Computed values

Im-3m Cs(100) on P4/mmm MnPt(001) was studied in r2SCAN+rVV10, where its W_sep equals 1.44 J/m^2, its shortest film–substrate distance equals 3.13 Å and its ΔΦ (film relative to the substrate) equals -3.16 eV.
Within r2SCAN+rVV10 with HSE06 band edges, Im-3m Fe(110) on F-43m BN(110) (remark: this method failed a lab check: a barrier's change between two metals on one substrate) is found to have a Schottky barrier height for electrons of 2.94 eV and a Schottky barrier height for holes of 2.85 eV.
the MAX-phase Ti2AlN(0001)/trirutile ZnSb2O6(101) interface was studied in r2SCAN+rVV10 with HSE06 band edges (remark: this method failed a lab check: a barrier's change between two metals on one substrate), where its Schottky barrier height for electrons equals -0.305 eV and its Schottky barrier height for holes equals 3.12 eV.
Within r2SCAN+rVV10 with HSE06 band edges, the cubic TaN(100)/orthorhombic Si2N2O(010) interface (remark: this method failed a lab check: a barrier's change between two metals on one substrate) is found to have a Schottky barrier height for electrons of 4.32 eV and a Schottky barrier height for holes of 2.33 eV.